Crystal  Symmetry  System  Theory  Remark  Result  experiment
Ca$_{4}$Sn$_{2}$S$_{3}$O$_{5}$  Pm, no. 6  under biaxial strain of +0.5% in the (001) plane  PBEsol  -  calculated smallest direct gap 0.777 eV  -
TiSi3O8  P2/m  +0.5% biaxial strain in the (001) plane  optB88-vdW  -  hole mass (harmonic mean over directions) 1.575 m_e; energy relative to the unstrained cell 0.624 meV/atom; mean in-plane stress, positive in tension 2.291 GPa  -
ordered Sn$_{1.5}$Si$_{2}$Ge$_{2.5}$C  R3m, no. 160  -  PET-OMAD-S (machine-learned potential)  -  energy of formation 0.4 eV per atom  -
ScTi$_{3}$Bi$_{2}$P$_{2}$  P3m1, no. 156  P3m1 ordering, 26% unlike pairs  r2SCAN  -  calculated band gap 0.0 eV  -
VRu$_{3}$  Pm$\bar{3}$m, no. 221  -  GW (G0W0 from PBEsol)  -  density of states within about 0.2 eV of the Fermi level 1.099 states/eV per atom; mean Fermi velocity 4.431 10⁵ m/s  -
Ti$_{3}$MoAlCo  Amm2, no. 38  -  MS-PBEl  -  density of states within about 0.4 eV of the Fermi level 0.683 states/eV per atom; spin polarisation near the Fermi level 16.64 %; largest spin moment on one atom 1.473 μB  -
Ti$_{2}$WCu$_{6}$  P6/mmm, no. 191  -  PET-MAD-S 1.6 (machine-learned potential)  -  elastic constant C44 32.04 GPa; Poisson's ratio (Hill average) 0.323; longitudinal speed of sound in a polycrystal 4.961 km/s; transverse speed of sound in a polycrystal 2.539 km/s; elastic Debye temperature 360.4 K  -
W$_{2}$Cu$_{5}$Pt$_{7}$Au$_{2}$  I$\bar{4}$2m, no. 121  -  MS1  -  density of states within about 0.4 eV of the Fermi level 0.627 states/eV per atom  -
Ba$_{3}$GaAlSn$_{2}$  Imm2, no. 44  -  PET-MAD-S 1.6 (machine-learned potential)  -  volume 36 Å³ per atom  -
InSbF$_{6}$  C2/m, no. 12  +3% strain along [100], no Poisson relaxation  B3LYP  -  calculated band gap 4.5 eV  -
KAlTe2  P42/m  -  DD-r2SCANH  -  calculated smallest direct gap 4.167 eV  -
germanium diselenide (GeSe$_{2}$)  I$\bar{4}$2d, no. 122  -  LDA  doubtful: it relaxed to a cell whose proportions differ from the given one's by over 8%  volume 25 Å³ per atom  -
Zr$_{2}$MoSiC$_{4}$  P3m1, no. 156  -  vdW-DF3-opt2  -  energy of formation 0.1 eV per atom  -
Fe$_{3}$Zn  I4/mmm, no. 139  -  LDA  doubtful: it includes the strain energy of another functional's geometry  energy relative to the Fm-3m structure -12.27 meV/atom  -
Fe$_{2}$CoPtNi$_{2}$  P4mm, no. 99  -  r2SCAN  -  net moment 1.6 μB per atom  -
InMoIr$_{2}$  P4/mmm, no. 123  -  PBEsol  -  elastic Debye temperature 356.5 K  -
Hf$_{2}$Zr$_{2}$Al$_{3}$  P6/mmm, no. 191  under biaxial strain of +1% in the (0001) plane  r2SCAN  -  density of states within about 0.2 eV of the Fermi level 0.448 states/eV per atom; energy relative to the unstrained cell 2.952 meV/atom; mean in-plane stress, positive in tension 2.469 GPa  -
InAl$_{5}$NSb$_{5}$  P3m1, no. 156  -  TPSS  -  density of states within about 0.4 eV of the Fermi level 0.117 states/eV per atom  -
LiIO3  P63  +2% uniaxial strain along [0001], other dimensions held  r2SCAN  -  hole mass (harmonic mean over directions) 8.378 m_e  -
Rb$_{2}$PtC$_{6}$N$_{6}$  P$\bar{3}$1m, no. 162  -  HSE06  -  calculated smallest direct gap 7.314 eV; hole mass (harmonic mean over directions) 4.581 m_e  -
Bi2GeO5  Cmc21  -1.2% uniaxial strain along [010]  mBJ  -  calculated band gap 3.9 eV  Bi2GeO5 (orthorhombic, Cmc21): optical gap = 3.35 eV (powder, nanostructure, from absorption edge near 370 nm, nanosheet microflowers, UV-vis diffuse reflectance)
silver bismuth disulfide (AgBiS$_{2}$)  R3m, no. 160  -  GW (G0W0 from HSE06)  -  calculated smallest direct gap 2.597 eV  -
Ti$_{2}$CrGa$_{2}$  P4/mbm, no. 127  -  r2SCAN  -  energy of formation -0.3 eV per atom  -
Pt2Ni3Pb4  P3m1  -1.5% biaxial strain in the (0001) plane  HSE06  -  volume 18 Å³ per atom  -